DFT results

crystal & space group & functional & remark & longitudinal wave velocity of the polycrystalline aggregate [km s⁻¹] & transverse acoustic velocity v$_T$ in polycrystalline form [km s⁻¹] & Debye temperature from elastic constants [K] \\
\hline
Au$_3$AgTa$_6$ & No. 38 & PBEsol & doubtful: it relaxed to a cell whose proportions differ from the given one's by over 8% & 4.234 & 2.088 & 270.4 \\